DFT results

crystal & space group & functional & result \\
\hline
Ta3Te2 & I4/mmm & r2SCAN+rVV10 & mean atomic volume 22 Å³/atom \\
HfNi3B2 & P6222, no. 180 & DFT (r2SCAN) & net spin moment 0.0 Bohr magnetons per atom \\